Calculated properties

Compound & Space group & Case & Functional & Result \\
\hline
TaHfN2 & P4/mmm & - & r2SCAN, harmonic & lowest optical phonon at Γ (negative if imaginary) by r2SCAN -56 cm⁻¹; highest phonon at Γ without the LO shift by r2SCAN 516 cm⁻¹; lowest phonon among the waves that double the cell (negative if imaginary) by r2SCAN -139 cm⁻¹; most imaginary phonon (negative, or 0 if there is none) by r2SCAN -139 cm⁻¹; top of the phonon spectrum by r2SCAN 599 cm⁻¹ \\
Sc6Se5 & C2/m & - & r2SCAN+rVV10, harmonic & lowest optical phonon at Γ (negative if imaginary) by r2SCAN 73 cm⁻¹; highest phonon at Γ without the LO shift by r2SCAN 276 cm⁻¹; lowest phonon among the waves that double the cell (negative if imaginary) by r2SCAN 56 cm⁻¹; most imaginary phonon (negative, or 0 if there is none) by r2SCAN 0 cm⁻¹; top of the phonon spectrum by r2SCAN 276 cm⁻¹; mean phonon frequency by r2SCAN 173 cm⁻¹ \\
Ruddlesden–Popper Sr3Ti2O7 & I4/mmm & - & r2SCAN, harmonic & lowest optical phonon at Γ (negative if imaginary) by r2SCAN 85 cm⁻¹; highest phonon at Γ without the LO shift by r2SCAN 689 cm⁻¹; lowest phonon among the waves that double the cell (negative if imaginary) by r2SCAN 50 cm⁻¹; most imaginary phonon (negative, or 0 if there is none) by r2SCAN 0 cm⁻¹; top of the phonon spectrum by r2SCAN 824 cm⁻¹; mean phonon frequency by r2SCAN 307 cm⁻¹ \\
Si28C3N & I-43m & element: N & r2SCAN, harmonic & lowest optical phonon at Γ (negative if imaginary) by r2SCAN 142 cm⁻¹; highest phonon at Γ without the LO shift by r2SCAN 604 cm⁻¹; lowest phonon among the waves that double the cell (negative if imaginary) by r2SCAN 97 cm⁻¹; most imaginary phonon (negative, or 0 if there is none) by r2SCAN 0 cm⁻¹; top of the phonon spectrum by r2SCAN 608 cm⁻¹; mean phonon frequency by r2SCAN 364 cm⁻¹ \\
MnCoGa & I4mm & - & r2SCAN, harmonic & lowest optical phonon at Γ (negative if imaginary) by r2SCAN 199 cm⁻¹; highest phonon at Γ without the LO shift by r2SCAN 270 cm⁻¹; lowest phonon among the waves that double the cell (negative if imaginary) by r2SCAN 104 cm⁻¹; most imaginary phonon (negative, or 0 if there is none) by r2SCAN 0 cm⁻¹; top of the phonon spectrum by r2SCAN 294 cm⁻¹; mean phonon frequency by r2SCAN 191 cm⁻¹ \\
In2ZnGeN4 & I-42m & - & r2SCAN, harmonic & lowest optical phonon at Γ (negative if imaginary) by r2SCAN 141 cm⁻¹; highest phonon at Γ without the LO shift by r2SCAN 698 cm⁻¹; lowest phonon among the waves that double the cell (negative if imaginary) by r2SCAN 87 cm⁻¹; most imaginary phonon (negative, or 0 if there is none) by r2SCAN 0 cm⁻¹; top of the phonon spectrum by r2SCAN 717 cm⁻¹; mean phonon frequency by r2SCAN 369 cm⁻¹ \\
NbNaN2 & R-3m & - & r2SCAN, harmonic & lowest optical phonon at Γ (negative if imaginary) by r2SCAN -140 cm⁻¹; highest phonon at Γ without the LO shift by r2SCAN 661 cm⁻¹; lowest phonon among the waves that double the cell (negative if imaginary) by r2SCAN -155 cm⁻¹; most imaginary phonon (negative, or 0 if there is none) by r2SCAN -155 cm⁻¹; top of the phonon spectrum by r2SCAN 691 cm⁻¹ \\
pentaniobium trisilicide & P63/mcm & - & r2SCAN, harmonic & lowest optical phonon at Γ (negative if imaginary) by r2SCAN 30 cm⁻¹; highest phonon at Γ without the LO shift by r2SCAN 436 cm⁻¹; lowest phonon among the waves that double the cell (negative if imaginary) by r2SCAN -27 cm⁻¹; most imaginary phonon (negative, or 0 if there is none) by r2SCAN -27 cm⁻¹; top of the phonon spectrum by r2SCAN 437 cm⁻¹ \\
Cd3LaAs3 & Cmcm & - & r2SCAN, harmonic & lowest optical phonon at Γ (negative if imaginary) by r2SCAN 10 cm⁻¹; highest phonon at Γ without the LO shift by r2SCAN 227 cm⁻¹; lowest phonon among the waves that double the cell (negative if imaginary) by r2SCAN 9 cm⁻¹; most imaginary phonon (negative, or 0 if there is none) by r2SCAN 0 cm⁻¹; top of the phonon spectrum by r2SCAN 239 cm⁻¹; mean phonon frequency by r2SCAN 118 cm⁻¹ \\
Ho2TeS2 & Immm & - & r2SCAN, harmonic & lowest optical phonon at Γ (negative if imaginary) by r2SCAN 39 cm⁻¹; highest phonon at Γ without the LO shift by r2SCAN 311 cm⁻¹; lowest phonon among the waves that double the cell (negative if imaginary) by r2SCAN 23 cm⁻¹; most imaginary phonon (negative, or 0 if there is none) by r2SCAN 0 cm⁻¹; top of the phonon spectrum by r2SCAN 341 cm⁻¹; mean phonon frequency by r2SCAN 156 cm⁻¹ \\
Be2CdSe3 & Fdd2 & - & r2SCAN, harmonic & lowest optical phonon at Γ (negative if imaginary) by r2SCAN 52 cm⁻¹; highest phonon at Γ without the LO shift by r2SCAN 531 cm⁻¹; lowest phonon among the waves that double the cell (negative if imaginary) by r2SCAN 31 cm⁻¹; most imaginary phonon (negative, or 0 if there is none) by r2SCAN 0 cm⁻¹; top of the phonon spectrum by r2SCAN 536 cm⁻¹; mean phonon frequency by r2SCAN 243 cm⁻¹ \\
Ba3ZnSb2O9 & P63/mmc & - & r2SCAN, harmonic & lowest optical phonon at Γ (negative if imaginary) by r2SCAN 40 cm⁻¹; highest phonon at Γ without the LO shift by r2SCAN 754 cm⁻¹; lowest phonon among the waves that double the cell (negative if imaginary) by r2SCAN 27 cm⁻¹; most imaginary phonon (negative, or 0 if there is none) by r2SCAN 0 cm⁻¹; top of the phonon spectrum by r2SCAN 754 cm⁻¹; mean phonon frequency by r2SCAN 296 cm⁻¹ \\
Nb3Ba4O10 & I4/mmm & - & r2SCAN, harmonic & lowest optical phonon at Γ (negative if imaginary) by r2SCAN 57 cm⁻¹; highest phonon at Γ without the LO shift by r2SCAN 549 cm⁻¹; lowest phonon among the waves that double the cell (negative if imaginary) by r2SCAN 28 cm⁻¹; most imaginary phonon (negative, or 0 if there is none) by r2SCAN 0 cm⁻¹; top of the phonon spectrum by r2SCAN 659 cm⁻¹; mean phonon frequency by r2SCAN 290 cm⁻¹ \\
TaLa2N3 & Immm & - & r2SCAN, harmonic & lowest optical phonon at Γ (negative if imaginary) by r2SCAN 100 cm⁻¹; highest phonon at Γ without the LO shift by r2SCAN 634 cm⁻¹; lowest phonon among the waves that double the cell (negative if imaginary) by r2SCAN -42 cm⁻¹; most imaginary phonon (negative, or 0 if there is none) by r2SCAN -42 cm⁻¹; top of the phonon spectrum by r2SCAN 827 cm⁻¹ \\